Computed values

MgIn6Bi2 [#15] by r²SCAN+rVV10 -> plasma energy 4.68 eV, Fermi velocity vF (rms) 7.50 ×10⁵ m/s, resistivity–mean free path product (ρλ) 18.1 ×10⁻¹⁶ Ω m², lowest plasma frequency ωp 4.37 eV, ħω_p (max) 5.13 eV, electrical resistivity times electron mean free path (ρ·λ) for transport along the best axis 15.4 ×10⁻¹⁶ Ω m²